First-principles data

At the r²SCAN level, Ti4AuSiN2 (P-6m2) shows a density of states at the Fermi energy of 0.39 per eV per atom.
According to r²SCAN, ZrNbB2 (Amm2, #38) has a density of states at the Fermi energy of 0.35 per eV per atom.
According to r²SCAN, La4Ru2In5 (P2/m, #10) has a density of states at the Fermi energy of 0.67 per eV per atom.
According to r²SCAN, V2Rh3In (P4/mmm) has a density of states at the Fermi energy of 0.60 per eV per atom.
At the r²SCAN level, YPt5 (P6/mmm, #191) shows a density of states at the Fermi energy of 0.66 per eV per atom.
At the r2SCAN+rVV10 level, Sn3Sb4 (R-3m, #166) shows a density of states at the Fermi energy of 0.33 per eV per atom.
According to r²SCAN, SrPd4Cu2Ga (R-3m, #166) has a density of states at the Fermi energy of 0.26 per eV per atom.
At the r²SCAN level, Mn5PdS8 (F-43m, #216) shows a density of states at the Fermi energy of 0.35 per eV per atom.